RuRhP (Pnma), (210) surface by PET-MAD -> energy of the H2O dissociation transition state, optimised and evaluated with a machine-learned interatomic potential -0.02 eV, non-dissociative H2O adsorption energy for structures optimised and evaluated with a machine-learning interatomic potential -0.70 eV, MLIP energy of adjacent coadsorbed H2O fragments (MLIP-relaxed structures) -0.23 eV